compound	space group	system	method	remark	result
splitting of adsorbed SiClI3 into adsorbed SiClI2 and one iodine adatom on the silicon-terminated (10-11) plane of hexagonal MoSi2	-	-	rev-vdW-DF2	the saddle has no imaginary mode on a rigid slab	breaking Si-I bond distance at the TS 2.60 angstrom; net charge on the adsorbate at the saddle point (Bader partitioning) -0.13 e; zero-point energy contribution to the forward activation barrier -0.01 eV
alpha-Al2O3	R-3c	K on Al's site, charge -2, K relaxed off the site	DFT-r2SCAN	-	on-site IFC of K (softest axis) 7.4 eV/Å²; on-site IFC of K (intermediate axis) 23.3 eV/Å²; on-site force constant of K along the stiffest direction 23.3 eV/Å²
a-SiOCN containing 11 at.% H (Si40O40N18C10H14 cell)	-	reaction Si-N + HF → Si-F + H-N of one molecule with one Si-N bond, at one 1.72 Å bond picked as typical, with the attacked Si bonded to 2 O and 2 N, and the leaving N to 3 Si at angles of 122° and 127° to the bond, with the molecule beside it, before it reacts	r2SCAN+rVV10	the glass is a bond-switching model	net Bader charge of the silicon atom under attack 3.18 e; AIM charge on the departing nitrogen atom -2.30 e; Bader charge q of the F from the incoming molecule -0.80 e; atoms-in-molecules (AIM) net charge of the transferred hydrogen 0.76 e
the aqueous conversion of [Pb(C2H6O7P2)(H2O)3] (roughly square pyramidal, singlet, ligand bound by 2 phosphoryl O, protonated at alcohol O and phosphoryl O ×2) to [Pb(C2H6O7P2)(H2O)2] (seesaw, singlet, ligand bound by 2 phosphoryl O, protonated at alcohol O and phosphoryl O ×2)	-	balanced by liquid water; ligand, in any protonation state: 1-hydroxyethane-1,1-diphosphonate	r2SCAN-D4/SMD//B3LYP-D4 with no outer waters	not checked against measurements	standard-state Gibbs free energy change (25 °C) -1.7 kJ/mol